First-principles data

* InGa2As3 (P1, #1): r2SCAN length of lattice vector a 5.814 Å, cell parameter along the b axis 7.101 Å, c-axis lattice parameter 8.220 Å